First-principles data

formula & space group & theory & Fermi-level density of states [per eV per atom] \\
\hline
ordered Sr$_{1.75}$Ca$_{0.25}$MnFeO$_{6}$ & R3m, no. 160 & r²SCAN+U & 0.19 \\
BaMg$_{2}$PtZn & I4mm, no. 107 & r2SCAN meta-GGA & 0.50 \\
ScAgGa$_{2}$ & Pnma, no. 62 & r2SCAN meta-GGA & 0.13 \\
Sr$_{2}$RhGa & R3m, no. 160 & r²SCAN+rVV10 & 0.67 \\
Ca2LaPd2 & P21/m & r2SCAN meta-GGA & 0.57 \\
Ag$_{4}$Zn$_{8}$Ge & Pmm2, no. 25 & r2SCAN meta-GGA & 0.28 \\
Ti4RuAg & P4/mmm & r2SCAN meta-GGA & 0.47 \\
Ba$_{2}$Ag$_{4}$Au$_{3}$In & P-4m2, no. 115 & r2SCAN meta-GGA & 0.37 \\